Formula; Symmetry; Case; Functional; Volume [Å³/atom]
PbHgS2; P-6m2, No. 187; -; r²SCAN+rVV10; 32.1
ZrSn3S8; R-3m, No. 166; uniaxial [0001] strain of -1%; RPBE; 25.3